DFT results

compound	symmetry	method	Voigt–Reuss–Hill shear modulus [GPa]	Hill-averaged Young's modulus [GPa]	c$_{11}$ [GPa]	c$_{12}$ [GPa]	c$_{13}$ [GPa]	c$_{33}$ [GPa]
Eu$_{4}$MgSr	P4/mmm, tetragonal	r2SCAN meta-GGA	8.84	22.30	27.84	3.95	13.69	22.52